First-principles data

the reaction RuO* → Ru* + O* on Ru(10-15) | RPBE//rev-vdW-DF2 | transition-state energy relative to the adsorbed reactant 0.81 eV
H abstraction from adsorbed BHOC(CF3)(CHC(CF3)(O)), giving BOC(CF3)(CHC(CF3)(O))* + H*, on Ir(111) | optB88-vdW//rev-vdW-DF2 (remark: the same calculation in rev-vdW-DF2 missed its lab check; the barrier may be too low, as DFT didn't follow the whole path) | transition-state energy relative to the adsorbed reactant 0.38 eV